First-principles data

With r2SCAN+D3(BJ), we obtain for AsPTe3 (P2/m, monoclinic) a density ρ of 5.987 g/cm³, a mean NN distance of 2.782 Å, a lattice parameter a of 6.893 Å, a b-axis lattice constant of 3.966 Å, a unit cell dimension c of 10.18 Å and a conventional unit-cell parameter β of 102.9 deg.
Calculations on HfSiC2 (Pmc21, orthorhombic) with BLYP yield an electron effective mass m* of 0.98 m_0.
With r2SCAN, we obtain for Y6Zn4GaSn (C2/m) a DOS within ~0.4 eV of EF of 0.582 states/eV per atom.
Calculations on FeCo4Mn (P3m1) with r2SCAN yield an E_f of 0.11 eV/atom.
Calculations on NbMn4In (F-43m, cubic) with PBEsol yield an elastic constant C44 of 87.40 GPa, a largest atomic spin magnetic moment of 0.837 μB, a Voigt-Reuss-Hill Poisson ratio ν_VRH of 0.329, a longitudinal sound speed in the polycrystalline material of 6.050 km s⁻¹, an aggregate shear-wave velocity VS of 3.053 km s⁻¹ and a Debye temperature from elastic wave velocities of 433.3 K.
Calculations on CaMgAgAuZn (C2221, orthorhombic) with MS1 yield a DOS within ~0.2 eV of EF of 0.444 states/eV per atom.
With DD-r2SCANH, we obtain for MgCd2BiClI2 (Pm, monoclinic) a calculated direct band gap of 1.174 eV.
With r2SCAN, we obtain for CsRbLi2Hg2Se4 (Cmm2, orthorhombic) (remark: doubtful) a directional harmonic mean hole mass ⟨1/mh*⟩⁻¹ of 1.363 m_0.
Calculations on CdCuOS (P4/nmm, tetragonal) with PBEsol yield a volume of 15.8 A^3/atom.
Calculations on KIF2 (P63/mmc, hexagonal) (+1.5% biaxial strain in the (10-10) plane) with PBEsol yield a volume of 26.0 A^3/atom.
With LDA, we obtain for Sr2IrRuFe2Ge4 (C222, orthorhombic) (remark: doubtful: it includes the strain energy of another functional's geometry) a mixing energy relative to SrRuFeGe2 and SrIrFeGe2 in the I-4m2 structure of 1.210 meV/atom.
With PET-OMat-S (machine-learned potential), we obtain for Cu2HfSe3 (C2/m, monoclinic) a min. optical phonon freq. at Γ (imag. as negative) of 29.92 cm⁻¹, a lattice thermal conductivity at 300 K, averaged over x, y and z of 0.904 W/mK and a mean phonon thermal conductivity κph at 300 K, excluding phonon-isotope scattering of 0.907 W/mK.